r2SCAN shifted to the HSE06 gap run on Nd2O4 [C2/m, monoclinic] (remark: 4f levels left out) finished: lowest photon energy with direct absorption coefficient α_dir ≥ 1 μm⁻¹ = 5.51 eV, theoretical onset–gap separation (E_onset − E_gap) = 0.25 eV, lowest photon energy with direct absorption coefficient α_dir ≥ 10 μm⁻¹ = 5.79 eV, linear absorption coefficient (direct transitions, 589 nm) = 0.00 per μm, theoretical maximum power conversion efficiency of a 0.5 μm thick solar cell from direct absorption = 0.0 %